{"formula": "CaPbMgWO₆", "sg": "Pc", "xc": "r²SCAN+rVV10", "shear modulus [GPa]": 74, "Young's modulus [GPa]": 190}